Simulation summary

crystal & space group & system & functional & result \\
\hline
Ca2Ni3CuGa4 & P-4m2 & neutral Cu-on-Ni antisite (5-fold site), 30-atom cell & r²SCAN & average outward displacement of the defect's nearest neighbors 0.035 angstrom; largest displacement of a host atom 0.257 angstrom \\
Ag2TlAlS4 & I-4 & - & LDA & K_0 70 GPa \\